compound	case	theory	remark	zinc 2p3/2 ionisation energy referred to the adsorbate-free surface's vacuum level after calibration against a single measured line [eV]
(0001)-oriented wurtzite-phase ZnO, surface-hydroxylated to 5.6 bridging OH groups/nm²	surface Zn atom (bonded to 4 O, and to Cl of the adsorbate; 1.0 Å below the adsorbate-free surface's top heavy atom) beside the adsorbed product of the step O-H* + MoO2Cl2 → O-MoO2Cl* + HCl, adsorbed at an areal density of 0.92/nm²	HSE06 ΔSCF on r2SCAN+rVV10 geometries	its lab check passed, but had no case like this; the slab has an unscreened polarization field; the slab's own field lowers the top's lines by roughly 0.2 eV against the substrate's; its calibration, in a metal, may not carry over; the product may have lower forms	1024.50
hydroxylated α-Al₂O₃(0001) termination with 15.3 μ-OH/nm²	Zn atom (bonded to 2 Cl, and to 2 O of the surface) of intact adsorbed ZnCl2, adsorbed at an areal density of 0.73/nm²	r2SCAN ΔSCF on r2SCAN+rVV10 geometries	its lab check passed, but had no case like this; its calibration, in a metal, may not carry over	1026.22
bare, unpassivated amorphous InGaZnO₄	surface Zn atom (bonded to 3 O, and to Cl of the adsorbate; 1.6 Å below the adsorbate-free surface's top heavy atom; one of 2 alike) beside reacted MoO2Cl2 (split into ClMoO2 (on Ga and O) and Cl (on Zn)), adsorbed at an areal density of 0.86/nm²	PBEsol ΔSCF on r2SCAN+rVV10 geometries	its lab check passed, but had no case like this; one small patch, and a learned potential made the glass; its calibration, in a metal, may not carry over; other products may be lower	1027.25
hydroxylated monoclinic HfO₂(1̄11) surface (2.3 terminal OH/nm², 2.3 bridging OH/nm²)	Zn atom (bonded to 2 C, and to 2 O of the surface) of intact adsorbed ZnEt2, adsorbed at an areal density of 0.76/nm²	r2SCAN ΔSCF on r2SCAN+rVV10 geometries	its lab check passed, but had no case like this; its calibration, in a metal, may not carry over	1026.17